{"compound": "Zr2Sn2S7Se", "space_group": "P3m1, trigonal", "system": "at 1 GPa", "method": "r2SCAN+D3(BJ)", "average electron effective mass [m_0]": 0.64}
{"compound": "ordered In0.375Ga0.625Se", "system": "2D sheet, in-plane strain: -2%, biaxial", "method": "DFT-PBE", "average electron effective mass [m_0]": 0.17}
{"compound": "ordered Mg0.5Zn0.5Se", "space_group": "P-4m2, tetragonal", "method": "optB88-vdW", "average electron effective mass [m_0]": 0.13}
{"compound": "ordered AlSb0.5As0.5", "space_group": "P-4m2, tetragonal", "method": "PW91", "average electron effective mass [m_0]": 0.11}
{"compound": "ZrTiO4", "space_group": "P21/m", "system": "at 6 GPa", "method": "GLLB-SC", "remark": "doubtful: the cell's symmetry or starting geometry may have kept it from a lower structure", "average electron effective mass [m_0]": 1.50}
{"compound": "BaSrZr2O6", "space_group": "P4/mmm", "system": "+3.6% biaxial strain in the (001) plane", "method": "DFT (LDA)", "average electron effective mass [m_0]": 0.50}
{"compound": "GaYN2", "space_group": "P-4m2", "method": "PBE+D3(BJ)", "average electron effective mass [m_0]": 0.22}
{"compound": "MgZn5O6", "space_group": "C222", "system": "+1.5% uniaxial strain along [001]", "method": "DFT-PBEsol", "average electron effective mass [m_0]": 0.17}
{"compound": "ordered In0.8Ga0.2N", "space_group": "R-3m, rhombohedral", "method": "DFT-PBEsol", "remark": "doubtful: the gap is so narrow that the bands may be inverted", "average electron effective mass [m_0]": 0.08}
{"compound": "Be3Zn3SSe5", "space_group": "P3m1, trigonal", "method": "DFT-PBEsol", "average electron effective mass [m_0]": 0.21}
{"compound": "Cs2CdSeSO6", "space_group": "R3m, rhombohedral", "system": "at 3 GPa", "method": "DFT (LDA)", "average electron effective mass [m_0]": 0.64}
{"compound": "Y2GaN3", "space_group": "Cm, monoclinic", "method": "DFT-PBEsol", "average electron effective mass [m_0]": 0.27}
{"compound": "Zn4GeSiO8", "space_group": "I-4", "system": "+2% uniaxial strain along [110]", "method": "DFT-PBE", "average electron effective mass [m_0]": 0.29}
{"compound": "YAlN2", "space_group": "P-6m2, hexagonal", "method": "DFT-r2SCAN", "average electron effective mass [m_0]": 0.18}
{"compound": "SnSi5Ge6", "space_group": "Cm, monoclinic", "system": "+1% axial strain along [010] at fixed cross-section", "method": "GFN1-xTB (tight binding)", "remark": "doubtful: the gap is so narrow that the bands may be inverted", "average electron effective mass [m_0]": 0.32}
{"compound": "CsAgF2", "space_group": "R-3m, rhombohedral", "method": "PW91", "average electron effective mass [m_0]": 0.47}
{"compound": "α-MgSO4", "system": "uniaxial strain ε = -2.25% along [010]", "method": "DFT-PBEsol", "average electron effective mass [m_0]": 0.49}
{"compound": "Mg3HgSeSTe2", "space_group": "P3m1, trigonal", "method": "DFT-PBEsol", "average electron effective mass [m_0]": 0.11}
{"compound": "ScCu2InO4", "space_group": "P2/m, monoclinic", "system": "biaxially strained by +0.5% in the (001) plane", "method": "revPBE", "average electron effective mass [m_0]": 0.63}
{"compound": "Ti2N2O", "space_group": "Cmc21", "system": "-1% biaxial strain in the (100) plane", "method": "DFT-r2SCAN", "average electron effective mass [m_0]": 0.95}
{"compound": "RbLuSeTe", "space_group": "Pmm2", "method": "DFT-PBE", "average electron effective mass [m_0]": 0.40}
{"compound": "YScO3", "space_group": "R-3c, rhombohedral", "method": "DFT-PBE", "average electron effective mass [m_0]": 0.67}
{"compound": "Pb2ZrHfO6", "space_group": "Pmm2, orthorhombic", "method": "DFT-PBE", "average electron effective mass [m_0]": 0.31}
{"compound": "Sb4S3Se3", "space_group": "Pmc21", "system": "+3.6% uniaxial strain along [001]", "method": "PBE+D3(BJ)", "average electron effective mass [m_0]": 0.36}